Computed values

r2SCAN gives Y₂CuSn₂ (C2/m) a product of resistivity and electron mean free path along the least favourable axis of 36.6 ×10⁻¹⁶ Ω m² and a current spin polarization of 17 %.
r2SCAN predicts that SrPt₃ZnB (P6/mmm) has a real permittivity ε′ at 633 nm of -7.8 and an imaginary relative permittivity (2nk) at 633 nm of 18.
r2SCAN+U gives Mg30ZnNiO32 (P4/mmm) a bulk-to-shear modulus ratio of 1.28, a P-wave velocity VP of 9.51 km/s, a shear sound velocity of 5.88 km/s, a Debye velocity of 6.49 km/s, a ΘD of 919 K and a lower limit of lattice thermal conductivity of 2.7 W/(m K).
r2SCAN gives Sc₅Ir₆Al (Immm) a DOS at EF with SOC of 0.08 per eV per atom and an E_coh (SOC) of 6.24 eV/atom.